Simulation summary

r2SCAN on r2SCAN+rVV10 geometries run on vacuum-separated HfO2 (001) slab containing 6 cation planes and constructed from the antipolar orthorhombic structure (space group Pbca), (hkl) on the 10.0 × 5.2 × 5.0 Å cell, no adsorbates, 1 Al replacing Hf plus 1 H interstitial per 52 Å² in-plane cell, dopants in the first subsurface cation plane (remark: not checked against measurements; includes a lasting rearrangement of the host; includes a move of the H to the surface) finished: energy to incorporate Al from α-Al₂O₃ and H2O while expelling monoclinic HfO2 = -0.669 eV per Al, doping-induced change in the vacuum level difference (dopant-side surface minus opposite surface) = -1.01 eV
PBEsol on r2SCAN geometries run on TiB2 in P6/mmm, chromium dopant on a titanium site finished: magnetic moment on the Cr atom = 0 μ_B
PBEsol ΔSCF on r2SCAN+rVV10 geometries run on pristine monoclinic HfO2(001), surface Hf atom (bonded to 5 O, and to N of the adsorbate; 0.9 Å below the adsorbate-free surface's top heavy atom) beside intact adsorbed N2, surface concentration Γ = 0.95 nm⁻² (remark: its lab check passed, but had no case like this; the surface is metastable, as it has a lower form; less sure for a transition metal in a compound) finished: Hf 4f7/2 relative binding energy (substrate line set to zero) = 0.13 eV
binary-encounter-Bethe (BEB) theory on G0W0 levels//ωB97X-D3(BJ) run on gaseous Te(SiMe3), name: (trimethylsilyl)tellurium (remark: not checked against measurements) finished: kiz (Maxwellian, Te = 2 eV) = 1.2e-15 m³/s, kiz (Maxwellian, Te = 3 eV) = 7.1e-15 m³/s, kiz (Maxwellian, Te = 5 eV) = 3.7e-14 m³/s, kiz (Maxwellian, Te = 10 eV) = 1.6e-13 m³/s